Crystal  Space group  Method  Enthalpy of formation [eV per atom]  experimental value
AgCuSe  P212121  r2SCAN+rVV10  -0.1  -
K2GeO3  Cmc21  DFT-r2SCAN  -1.9  -
Na₂Fe₂MoO₅  C2/m, No. 12  r2SCAN+U  -1.7  -
Ag₂Se  Pnma, No. 62  r2SCAN+rVV10  -0.1  Ag2Se (P212121): formation enthalpy -38 kJ/mol (298 K)
KSiBO₄  P31c, No. 159  DFT-PBEsol  -2.6  -
Cs₂MnF₅  Cmc2₁, No. 36  r2SCAN+U+rVV10  -3.0  -
CuMn₂AlSe₄  P4̄m2, No. 115  DFT-PBE  -0.5  -
Pr₂ScMoO₆  P2₁/c, No. 14  DFT-r2SCAN  -3.2  -